formula, symmetry, case, method, remark, result, measured
CaY2O4, Fd-3m, -, LDA, -, mean electronic relative permittivity 3.770; long-wavelength refractive index (mean over directions) 1.942; birefringence (extraordinary less ordinary index) 0.000, -
ScCd2, P6/mmm, on the lattice of ScZn2, PET-MAD-S 1.6 (machine-learned potential), -, lowest optical phonon at the zone centre (negative if imaginary) 40.03 cm⁻¹, -
LiF2H, P63/mmc, -, GGA-PBEsol, -, lowest optical phonon at the zone centre (negative if imaginary) 48.08 cm⁻¹; mean electronic relative permittivity 1.941; long-wavelength refractive index (mean over directions) 1.393; birefringence (extraordinary less ordinary index) 0.100, "LiF2H (R-3m): refractive index 1.319 (at 589 nm, middle principal value)"
FrTl2NbSeS3, Cm, -, r²SCAN, -, hole mass (harmonic mean over directions) 0.997 m_e; highest zone-centre vibration of the computed cell 430.3 cm⁻¹; energy of mixing from FrTl2NbS4 and FrTl2NbSe4 in the I-42m structure -8.452 meV/atom, -
MgGeN2 (magnesium germanium nitride), P3m1, -3% strain applied along the [0001] axis, PBEsol on HSE06 bands + spin-orbit coupling, -, "electron mobility at 300 K (mean over directions) 609.4 cm²/(V s); electron mobility at 300 K (along the stress) 468.9 cm²/(V s); electron mobility at 300 K (across the stress, on average) 679.6 cm²/(V s)", -
Sc5InGaN7, R3m, -, r²SCAN, -, calculated smallest direct gap 1.804 eV, -
1T-manganese diselenide, -, +2.25% biaxial (0001) strain at constant perpendicular cell length, rVV10, without LO-TO splitting, highest zone-center phonon 257 cm⁻¹, -
SnSiO4, Cmmm, -4.5% biaxial strain in the (001) plane, QSGW, -, calculated smallest direct gap 6.500 eV, -